CdMg7O8 (space group P3m1, No. 156) by r2SCAN → volumetric mass density 3.459 g/cm^3, average distance from each atom to its closest neighbor 1.982 Å, lattice parameter a 6.644 Å, c lattice constant 5.157 Å, avg. NN distance at the Cd site (4 neighbors) 2.171 Å